First-principles data

HSE03 run on diantimony tritelluride (No. 62), two-dimensional crystal, 1-layer finished: electron affinity = 3.97 eV
HSE06@PBE run on ordered GeSe₀.₅Te₀.₅(0 1 0) surface (No. 8), 8.1 Å thick film finished: electron affinity = 3.92 eV
DFT-r2SCAN run on scotlandite (lead sulphite), (0 1 0) surface, 10.6 Å thick film finished: electron affinity = 2.82 eV
DFT-r2SCAN run on Al₂GaInP₄(0 1 0) surface (No. 8), 7.9 Å thick film finished: electron affinity = 4.15 eV
DFT (LDA) run on Sb4Se3Te3, sheet finished: electron affinity = 5.11 eV
DFT-PBEsol run on CuPt-ordered GaAs₀.₅Sb₀.₅(11-20) surface, 4.2 Å thick film finished: electron affinity = 3.84 eV
revPBE+D3(BJ) run on In₃PAsSb(1 0 0) surface (No. 44), 8.7 Å thick film finished: electron affinity = 3.76 eV
WC run on PtZrGe(1 1 0) surface (No. 216), 4.3 Å thick film finished: electron affinity = 3.68 eV
PBE+D3(BJ) run on ordered InAs₀.₅Sb₀.₅(11-20) surface (No. 156), 6.7 Å thick film finished: electron affinity = 4.26 eV
DFT-PBE run on CdI2-type platinum(IV) selenide, two-dimensional crystal, 2-layer stack finished: electron affinity = 4.58 eV
rev-vdW-DF2 run on GeSb₂Se₄ (No. 160), two-dimensional crystal, 1-layer (remark: doubtful) finished: electron affinity = 5.76 eV
LAK run on GaInAsSb(11-20) surface (No. 160), 8.8 Å thick film finished: electron affinity = 3.80 eV